{"compound": "amorphous In-Ga-Zn oxide (In:Ga:Zn = 3:1:1)", "system": "Zn atom (bonded to 4 O; 2.37 Å from the defect) at interstitial H (charge -1; as a hydroxyl; nearest metals Zn at 2.3 Å, Zn at 2.4 Å, Ga at 2.5 Å, Ga at 2.6 Å and In at 2.6 Å)", "method": "DFT-r2SCAN", "remark": "such values missed their lab check; a learned potential made the glass; it may ionize in a larger cell; metals trap two of the electrons, and in HSE06 such forms are almost never as stable as charge +1", "⁶⁷Zn C_Q [MHz]": 32.9, "EFG tensor asymmetry": 0.32}
{"compound": "2×1-reconstructed Si0.5Ge0.5(100) surface, one F per dimer atom", "system": "etch step (*Ge)(*GeF)(*Si)SiF → the surface without it + SiF2(g) (SiF2 leaving, with its neighbour's F), initial first coordination shell of one Si: F, Si, Ge and Ge at 1.59, 2.36, 2.39 and 2.47 Å respectively, in-plane cell area 1.22 nm²", "method": "rev-vdW-DF2//r2SCAN+rVV10", "remark": "r2SCAN+rVV10 missed its lab check on barriers; for the first to leave a perfect terrace; one random arrangement of the alloy; other bonds change too; the products lie above the transition state; the saddle covers only part of the step; the saddle may be that of another motion", "max_(i<j) (Ej − Ei) along the reaction path, including desorption [eV]": 2.57}
{"compound": "the reaction SiBr2Cl2* → SiBr2Cl* + Cl* on Si-terminated C49-TiSi2(021) (axes a < c < b)", "method": "RPBE//rev-vdW-DF2", "remark": "the reactant is unbound in this method, so this means little", "barrier height from the adsorbed reactant to the transition state [eV]": 0.92}
{"compound": "NH2/NH-terminated amorphous Si3N4 (4.3 NH2/nm², 4.3 NH/nm²)", "system": "tricarbonyl(trimethylenemethane)ruthenium adsorbed on a full inhibitor layer of methanesulfonic acid (bound by MeSO3H + NH2* → CH3SO3* + NH3; 3.4 per nm²), slab cell with a surface area of 1.16 nm²", "method": "transition-state theory on ωB97M-V//r2SCAN+rVV10", "remark": "not checked against measurements; one patch of a glass that a learned potential made; the slab has a lower form; with estimated vibrations", "Arrhenius Ea for molecular desorption at 250 °C [eV]": 0.63, "log10 of the rate constant for non-dissociative desorption in s⁻¹ at 150 °C": 10.0, "log10 of the rate constant for non-dissociative desorption in s⁻¹ at 250 °C": 11.5, "log10 of the rate constant for non-dissociative desorption in s⁻¹ at 350 °C": 12.4}
{"compound": "methyl-functionalized amorphous SiO2 (model of SiOCH) with 2.8 Si-CH3/nm² and 1.4 OH/nm²", "system": "full inhibitor layer of benzoic acid (bound by PhCOOH + OH* → C7H5O2* + H2O), 0.7 molecules per nm² in a 1.45 nm² surface cell", "method": "r2SCAN+rVV10", "remark": "another form might fill its gaps; one patch of a glass that a learned potential made; the slab may have a lower form; this layer may not form", "vacuum-aligned highest occupied level of the slab [eV]": -6.69, "slab CBM vs. vacuum [eV]": -2.28}
{"compound": "the gas-phase reaction cyclo[C(CH3)(SiI3)CHCHCHCH] → cyclo[CHCHCHCHCI(CH3)] + SiI2", "method": "ωB97M-V//PBE0-D3(BJ)", "remark": "not checked against measurements", "heat of reaction, ΔH, at 298 K [kJ/mol]": 271.3}
{"compound": "a free-standing (001) film of 6 cation layers cut from non-polar orthorhombic (Pbcn) ZrO2", "system": "indexed on a 5.0 × 5.6 × 5.2 Å cell, with 2 H2O taken up on each face per 28 Å² cell", "method": "r2SCAN+rVV10", "remark": "not checked against measurements; the Pbcn crystal isn't quite a minimum; it may have no barrier to the lower form; only metastable", "interlayer spacing between cation layers 1 and 2 (numbered from the surface, averaged over both faces) [Å]": 2.580, "interlayer spacing between cation layers 2 and 3 (numbered from the surface, averaged over both faces) [Å]": 2.605, "interlayer spacing between cation layers 3 and 4 (numbered from the surface, averaged over both faces) [Å]": 2.583}
{"compound": "amorphous Ga2O3", "system": "Ga atom (neighbours O at 1.89, 1.91, 1.97 and 2.07 Å; H at 1.60 Å; nearest metal Ga at 2.93 Å; 1.6 Å from the defect) at an O vacancy holding two H (charge 0; as two H on metals; the missing O was bonded to 3 Ga; nearest metals Ga at 1.7 Å, Ga at 1.9 Å, Ga at 2.1 Å, Ga at 2.9 Å and Ga at 3.2 Å)", "method": "LAK ΔSCF on r2SCAN geometries", "remark": "not checked against measurements; a learned potential made the glass", "XPS chemical shift ΔEb of the Ga 2p level relative to its mean in the defect-free film [eV]": 0.19}
{"compound": "reaction of CrO2Cl2 with Si2H6 to form CrO2(SiH3)Cl and SiH3Cl in the gas phase", "method": "CCSD(T)//ωB97X-D3(BJ)", "remark": "not checked against measurements; a large T1 diagnostic; a species has a lower, rearranged form", "reaction enthalpy ΔHr (298 K) [kJ/mol]": -60.1}
{"compound": "O-covered Mo(110) (0.50 ML, threefold sites, 2×1)", "system": "C atom (in C6H18HfN3; bonded to 3 H and N; one of 6 alike) of reacted Hf(NMe2)4 (split into C6H18HfN3 (on Mo and O) and C2H6N (on Mo)), at a coverage of 0.89/nm²", "method": "r2SCAN on r2SCAN+rVV10 geometries", "remark": "other products may be lower", "C Bader charge (ground state) [e]": 0.30, "atoms-in-molecules (AIM) charge on C with the core vacancy present and its charge counted [e]": -0.79, "ΔN_Bader of the adsorbate (core-hole state minus ground state, overestimates charge transfer)": 0.45, "peak-to-peak variation of the initial-state carbon 1s shift among like atoms [eV]": 0.38}
{"compound": "Al3Ni2", "space_group": "P-3m1", "system": "Mg-for-Ni substitution", "method": "DFT-r2SCAN", "remark": "not checked against measurements", "E_f − E_f,min for Mg sites, Ni-rich limit bounded by zero native defect formation energy [eV]": 1.55, "E_f − E_f,min for Mg sites, Al-rich limit bounded by zero native defect formation energy [eV]": 0.31, "formation energy above that of the most favorable Mg site, for chemical potentials at the middle of their allowed range [eV]": 0.80}
{"compound": "fluorinated bixbyite In2O3(111), with 3.4 F per nm²", "system": "reaction In* + F* + C2H6(g) → In(C2H5)* + HF(g) at a top In atom (originally bonded to 3 O and 3 F), 1.78 nm² cell", "method": "RPBE//r2SCAN+rVV10", "remark": "not checked against measurements; a state may be metastable", "reaction energy of the ligand's uptake [eV]": 2.18}
{"compound": "amorphous InGaZnO4 of low density (5.53 g/cm³)", "system": "O atom (bonded to 1 In, 1 Ga and 1 Zn at 1.85 to 2.10 Å), defect-free, quenched sample 4", "method": "r2SCAN with semicore states", "remark": "such values missed their lab check; a learned potential made the glass", "¹⁷O quadrupole coupling constant (C_Q) [MHz]": 4.90}
{"compound": "bare Cu(111)", "system": "reaction [C5H4N]* + Ru(tmm)(CO)3 → [C5H4N]Ru(tmm)(CO)2* + CO (Ru(tmm)(CO)3 = tricarbonyl(trimethylenemethane)ruthenium) at a full inhibitor layer of pyridine (bound by pyridine → C5H4N* + ½ H2; 4.7 per nm²), 1.48 nm² cell, gas at 10 Pa", "method": "transition-state theory on optB88-vdW//r2SCAN+rVV10", "remark": "not checked against measurements; from a constrained structure, not a true saddle; the final products' energy is unknown; with estimated vibrations", "lg(r_net / s⁻¹) per site, competing pathways excluded, T = 150 °C": -28.8, "lg(r_net / s⁻¹) per site, competing pathways excluded, T = 250 °C": -23.4, "lg(r_net / s⁻¹) per site, competing pathways excluded, T = 350 °C": -19.7}
{"compound": "single Ir adatom on 1 ML pseudomorphic Ir/Ru(0001)", "method": "DFT-PBEsol", "remark": "the same calculation in r2SCAN+rVV10 missed its lab check on metal adatoms; the added element's arrangement is assumed", "E_ads (vs. isolated atom, negative = bound) [eV]": -6.116}
{"compound": "AlN(10-10) with NH2 on every surface Al and H on every surface N, one per atom", "system": "reaction N-H* + Hf(NEtMe)4 → N-Hf(NEtMe)3* + HNEtMe (first ligand exchange), lateral cell area of 0.93 nm²", "method": "r2SCAN+rVV10", "remark": "not checked against measurements", "ΔE_ads before reaction (negative if bound) [eV]": -1.24, "E_rxn (separated products vs. separated reactants) [eV]": -0.70, "overall reaction energy at the best site found, separated reactants to separated products [eV]": -0.99, "pre-desorption reaction energy, from separated reactants to adsorbed products [eV]": -0.88, "energy of desorption of the gaseous product [eV]": 0.18}